rhombohedral Sr3Pd7Si2 (R-3m, No. 166) by DFT (r2SCAN) → electron occupation of the 4d subshell per palladium atom 9.4, occupied Pd 4d band centre relative to E_F -3.30 eV, electron occupation of the 3p subshell per silicon atom 2.9, occupied Si 3p band centre relative to E_F -4.16 eV
Y2MnSi (Amm2) by DFT (r2SCAN) → density of electronic states at ε_F 0.73 per eV per atom
orthorhombic Sr2RhPdIn4 (Amm2, No. 38) by DFT (r2SCAN) → ε″ (interband, 0.5 eV) 48, ε″ (interband, 0.75 eV) 33, ε″ (interband, 1 eV) 28, ε″ (interband, 1.25 eV) 24, ε″ (interband, 1.5 eV) 17, ε″ (interband, 2 eV) 13
tetragonal Ba2Ga5Ge3 (P-4m2, No. 115) by DFT (r2SCAN) → ε″ (interband, 0.5 eV) 48, ε″ (interband, 0.75 eV) 31, ε″ (interband, 1 eV) 37, ε″ (interband, 1.25 eV) 29, ε″ (interband, 1.5 eV) 27, ε″ (interband, 2 eV) 24